First-principles data

Compound & Space group & System & Theory & Ionization energy [eV] \\
\hline
silver metaborate(001) & C2/c & 5.7 Å thick film & HSE12 & 7.77 \\
Rb$_2$AgCl$_7$(010) & C2/m & 10.3 Å thick film & hybrid DFT (HSE06) & 7.67 \\
Ba$_3$Zn$_2$P$_4$(010) & C2/m & 8.6 Å thick film & HSE03 & 2.85 \\
AlBAs$_2$(11$\bar{2}$0) & R3m & 9.2 Å thick film & DFT-LDA & 5.21 \\
ordered Cd$_{0.75}$Zn$_{0.25}$S(11$\bar{2}$0) & R3m & 10.1 Å thick film & HISS & 6.94 \\
RbCuO2 & C2/c & (100) surface, 15.9 Å film & N12 & 4.69 \\
cadmium iodide & - & free-standing 2D crystal & HISS & 7.37 \\
LuBiO4 & P2/c & (001) surface, 10.8 Å film & DFT (PBEsol) & 7.26 \\
ordered GaAs$_{0.4}$Sb$_{0.6}$(100) & I$\bar{4}$m2 & 8.4 Å thick film & r2SCAN+rVV10 & 4.75 \\
FrTlCl$_3$ & - & (110) slab, ≈8-Å-thick layer & HSEsol & 7.01 \\
ordered GaP$_{0.2}$Sb$_{0.8}$(100) & Imm2 & 8.5 Å thick film & DFT-LDA & 4.90 \\
RbAu$_2$PSe$_4$(010) & I222 & 16.0 Å thick film & DFT (PBEsol) & 4.84 \\